First-principles data

r2SCAN+rVV10 gives Ca5Se2I6 (space group C2/m) a V/N of 37.2 Å^3/atom.
r²SCAN gives Ti12Cu3Ni (space group I4/mmm) ([110] axis strained by +2%, remaining dimensions unchanged) an average DOS within approximately ±0.4 eV of the Fermi level of 1.062 states/eV per atom, a total energy per atom referenced to zero strain of 3.520 meV atom⁻¹ and a uniaxial stress σ (positive in tension) of 3.481 GPa.
HSE06+D3 predicts that SiCl2F3I (space group Cmce) (P = 0.5 GPa) (remark: doubtful: it relaxed to a cell whose proportions differ from the given one's by over 8%) has a calculated direct band gap of 3.928 eV and a hole conductivity effective mass (directional harmonic mean) of 1.392 m₀.
rev-vdW-DF2 gives Sn2HfF8 (space group C2/m) a unit cell dimension a of 10.22 Å, a b of 7.622 Å, a crystal density of 5.034 g/cm3, a mean nearest-neighbour distance of 2.069 Å, an angle β between the conventional lattice vectors a and c of 108.0 deg and a shortest bond length from Hf to its first coordination sphere of 1.996 Å.
BEEF-vdW predicts that BaSrHgSn (space group F-43m) has a V/N of 36.5 Å^3/atom.
GGA-PBEsol gives orthorhombic BiFeO3 (P = 6 GPa) (remark: not the ground state) a total magnetic moment per atom of 0.58 μ_B/atom. In the lab, BiFeO3 (perovskite) shows a saturation moment per atom of 0.01 μB (in a saturating field, 5 K, weak ferromagnetism of canted antiferromagnet, epitaxial film, SQUID magnetometry).
PET-OMat-S (machine-learned potential) predicts that Lu4ScGa5 (space group P4/mmm) (remark: without LO-TO splitting) has a top zone-centre optical mode of 203 1/cm.
GAM predicts that AuBiOS (space group Cmme) has an average DOS within approximately ±0.2 eV of the Fermi level of 0.039 states/eV per atom.
PBEsol+DMFT predicts that GdCoPb5 (space group P4/mmm) has a largest paramagnetic-state d-shell local moment at long times of 0.427 μB, a max. instantaneous d moment of 1.478 μB and a quasiparticle mass enhancement factor m*/mb of 1.401.
PET-OMat-S (machine-learned potential) gives MgLa3N (space group Pmmm) (-3% isotropic strain within the (010) plane) a total energy per atom referenced to zero strain of 11.83 meV atom⁻¹ and a mean in-plane stress σ∥ (positive = tensile) of -2.242 GPa.
r²SCAN gives SrMgAg5 (space group I-4m2) (-1% isotropic strain within the (001) plane) an average DOS within approximately ±0.2 eV of the Fermi level of 0.373 states/eV per atom, a total energy per atom referenced to zero strain of 1.639 meV atom⁻¹ and a mean in-plane stress σ∥ (positive = tensile) of -1.295 GPa.
r²SCAN predicts that YCu2Al3 (space group P6/mmm) has an average DOS within approximately ±0.2 eV of the Fermi level of 0.238 states/eV per atom.
WC predicts that InAlB2P4 (space group I-42m) has a calculated band gap of 0.55 eV.
r²SCAN gives Ta4BC (space group P4/mbm) a second-order elastic constant C33 of 450.7 GPa, a second-order elastic constant C44 of 151.9 GPa, a νH of 0.235, a polycrystalline longitudinal sound velocity of 5.650 km/s, a polycrystalline transverse sound velocity of 3.326 km/s and a θD from elastic constants of 463.8 K.
GGA-PBEsol predicts that Pb5S2Se2Te (space group C2/m) has a formation energy per atom of -0.50 eV atom⁻¹.
r2SCAN+D3(BJ) predicts that C18H8N4O2 (space group C2/m) has a formation energy per atom of -0.07 eV atom⁻¹.
r²SCAN predicts that La2AlSi2 (space group Immm) has a θD from elastic constants of 355.3 K.
vdW-DF-cx gives BaAg2AlS4 (space group I-42m) (remark: doubtful: it includes the strain energy of another functional's geometry) a formation energy per atom of -1.11 eV atom⁻¹.
r²SCAN gives In2Al2BP5 (space group Cm) (biaxially strained by +2.4% in the (010) plane, cell otherwise fixed) a total energy per atom referenced to zero strain of 15.44 meV atom⁻¹ and a mean in-plane stress σ∥ (positive = tensile) of 4.910 GPa.
GGA-PBEsol predicts that HgMoO4 (space group P2/c) (remark: doubtful: two programs disagree under PBEsol) has an optical reflectivity at a wavelength of 589 nm of 28.74 %.
r²SCAN predicts that CaInAlSe4 (space group I-4) (+1% isotropic strain within the (100) plane) has a calculated direct band gap of 2.895 eV.
HSE predicts that Hf2Fe2Ir2AlGa (space group P-4m2) has a calculated direct band gap of 1.307 eV and a median optical transition energy of 3.533 eV.
HSE06+D3(BJ) gives C10H6N4O4 (space group Fmmm) (at 1 GPa) (remark: without LO-TO splitting) a top zone-centre optical mode of 3247 1/cm.
GGA-PBEsol gives Ba2In2O5 (space group Ima2) (+1% biaxial strain in the (001) plane, other dimensions held) (remark: doubtful) a hole conductivity effective mass (directional harmonic mean) of 0.722 m₀.